r2SCAN meta-GGA predicts that substitutional Sb paired with substitutional S (Sb_{Ge}–S_{Ge}) in diamond-cubic germanium (+1 charge state, lattice parameters fixed at experimental values) (remark: such values missed their lab check; one k-point can split like atoms by about 0.3 eV) has an initial-state Ge 2p core-level binding-energy shift relative to the perfect crystal, averaged over 3 atoms 2.7 Å from the defect center of 0.80 eV, an initial-state Ge 2p core-level binding-energy shift relative to the perfect crystal, averaged over 3 atoms 3.8 Å from the defect center of 0.15 eV, an initial-state Ge 2p core-level binding-energy shift relative to the perfect crystal, averaged over 5 atoms 4.0 Å from the defect center of 0.32 eV, an initial-state Ge 2p core-level binding-energy shift relative to the perfect crystal, averaged over 3 atoms 4.4 Å from the defect center of 0.14 eV and an initial-state Ge 2p core-level binding-energy shift relative to the perfect crystal, averaged over 3 atoms 5.1 Å from the defect center of 0.17 eV.